Relaxed structures from a DFT study of Cl on an outer site of S in free-standing monolayer TiS3

They can include metastable forms and reference structures, such as a clean host or a free molecule. Learned potentials proposed many of the starting structures, and made any amorphous part.

A slab (ClS143Ti48, charge -1), relaxed in rev-vdW-DF2:
192
Lattice="20.3789 0 0 0 19.9702 0 0 0 22" pbc="T T F"
S 0 11.443 8.135
S 3.396 11.443 8.135
S 6.795 11.443 8.147
S 16.98 11.444 8.147
S 0.002 13.501 8.135
S 3.395 13.501 8.135
S 0 16.436 8.133
S 3.396 16.436 8.132
S 6.8 16.432 8.148
S 16.975 16.432 8.147
S 3.401 18.495 8.129
S 6.806 18.492 8.144
S 16.97 18.492 8.144
S 20.375 18.495 8.129
S 6.78 1.445 8.18
S 16.996 1.446 8.18
S 0.008 1.452 8.176
S 3.389 1.453 8.176
S 10.184 1.453 8.166
S 13.591 1.453 8.166
S 0.005 3.51 8.17
S 3.391 3.511 8.17
S 6.785 3.504 8.167
S 10.186 3.511 8.169
S 13.589 3.511 8.169
S 16.99 3.504 8.168
S 0.003 6.447 8.159
S 3.394 6.447 8.159
S 6.791 6.444 8.162
S 10.188 6.446 8.161
S 13.587 6.446 8.161
S 16.985 6.445 8.161
S 0.002 8.505 8.154
S 3.394 8.505 8.154
S 6.791 8.503 8.158
S 10.188 8.503 8.16
S 13.588 8.503 8.16
S 16.985 8.503 8.158
S 10.19 11.441 8.155
S 13.585 11.441 8.155
S 6.793 13.502 8.15
S 10.19 13.499 8.155
S 13.586 13.499 8.155
S 16.983 13.502 8.151
S 10.191 16.434 8.159
S 13.584 16.435 8.159
S 10.193 18.492 8.161
S 13.582 18.492 8.161
Ti 1.698 12.476 9.646
Ti 5.083 12.472 9.644
Ti 18.692 12.472 9.644
Ti 1.698 17.465 9.634
Ti 5.095 17.458 9.633
Ti 18.68 17.458 9.633
Ti 1.698 2.482 9.684
Ti 5.08 2.483 9.677
Ti 8.483 2.48 9.67
Ti 11.888 2.481 9.666
Ti 15.293 2.48 9.67
Ti 18.695 2.483 9.677
Ti 1.698 7.481 9.664
Ti 5.087 7.48 9.66
Ti 8.485 7.476 9.662
Ti 11.888 7.476 9.661
Ti 15.29 7.476 9.662
Ti 18.689 7.48 9.66
Ti 8.485 12.472 9.654
Ti 11.888 12.471 9.657
Ti 15.291 12.472 9.655
Ti 8.488 17.461 9.659
Ti 11.887 17.461 9.664
Ti 15.287 17.461 9.659
S 1.698 9.986 10.539
S 5.089 9.98 10.548
S 8.491 9.973 10.549
S 15.285 9.973 10.549
S 18.686 9.979 10.548
S 1.698 14.99 10.532
S 1.698 4.98 10.563
S 5.089 4.982 10.563
S 8.488 4.978 10.558
S 11.888 4.979 10.557
S 15.288 4.978 10.558
S 18.687 4.982 10.563
S 11.888 9.972 10.551
S 5.08 14.969 10.555
S 8.494 14.966 10.55
S 11.887 14.966 10.554
S 15.281 14.966 10.55
S 18.695 14.969 10.555
S 1.698 19.947 10.568
S 5.062 19.941 10.578
S 18.713 19.941 10.578
S 8.484 19.956 10.559
S 11.887 19.958 10.559
S 15.291 19.956 10.559
S 3.401 2.482 11.448
S 6.787 2.48 11.446
S 10.188 2.483 11.441
S 13.588 2.483 11.441
S 16.989 2.479 11.446
S 20.374 2.483 11.448
S 0 7.488 11.433
S 3.397 7.488 11.433
S 6.789 7.479 11.436
S 10.188 7.476 11.435
S 13.587 7.476 11.435
S 16.987 7.479 11.436
S 0.001 12.478 11.41
S 3.396 12.478 11.41
S 6.786 12.472 11.423
S 10.187 12.469 11.429
S 13.588 12.469 11.429
S 16.989 12.472 11.423
S 3.414 17.457 11.396
S 6.785 17.461 11.425
S 10.187 17.464 11.436
S 13.588 17.464 11.435
S 16.99 17.461 11.425
S 20.361 17.457 11.396
Ti 6.784 4.983 12.334
Ti 10.186 4.981 12.331
Ti 13.589 4.981 12.331
Ti 16.992 4.983 12.334
Ti 0.023 10.01 12.339
Ti 3.373 10.01 12.339
Ti 6.779 9.982 12.321
Ti 10.185 9.974 12.324
Ti 13.591 9.974 12.324
Ti 16.997 9.982 12.321
Ti 6.763 14.967 12.315
Ti 10.181 14.963 12.325
Ti 13.594 14.963 12.325
Ti 17.012 14.967 12.315
Ti 6.774 19.948 12.33
Ti 17.002 19.948 12.33
Ti 10.184 19.96 12.333
Ti 13.591 19.96 12.333
Ti 0.014 4.995 12.351
Ti 3.383 4.995 12.351
Ti 0.064 15.005 12.382
Ti 3.332 15.005 12.382
Ti 0.045 19.881 12.389
Ti 3.352 19.881 12.389
S 1.698 13.816 13.703
S 1.698 18.514 13.707
S 5.048 0.979 13.847
S 8.468 1.01 13.837
S 11.888 1.014 13.839
S 15.307 1.01 13.836
S 18.727 0.98 13.847
Cl 1.698 1.214 13.765
S 5.095 3.952 13.832
S 8.491 3.954 13.833
S 11.888 3.953 13.831
S 15.285 3.954 13.834
S 18.68 3.953 13.832
S 5.097 6.011 13.849
S 8.492 6.011 13.833
S 11.888 6.01 13.832
S 15.284 6.011 13.832
S 18.678 6.011 13.848
S 1.698 6.085 13.809
S 8.483 8.95 13.824
S 11.887 8.946 13.826
S 15.293 8.95 13.824
S 1.698 8.956 13.803
S 5.083 8.958 13.817
S 18.692 8.958 13.817
S 5.101 11.015 13.835
S 8.492 11.006 13.823
S 11.888 11.003 13.824
S 15.284 11.006 13.822
S 18.675 11.015 13.835
S 1.698 11.089 13.821
S 5.081 13.94 13.817
S 8.479 13.937 13.821
S 11.887 13.935 13.826
S 15.295 13.937 13.821
S 18.693 13.941 13.817
S 8.484 15.992 13.821
S 11.888 15.991 13.827
S 15.292 15.992 13.821
S 1.698 16.283 13.775
S 5.12 18.896 13.844
S 8.497 18.924 13.828
S 11.887 18.927 13.827
S 15.278 18.924 13.828
S 18.655 18.896 13.845
S 1.698 3.997 13.871
S 5.099 15.993 13.853
S 18.676 15.994 13.852
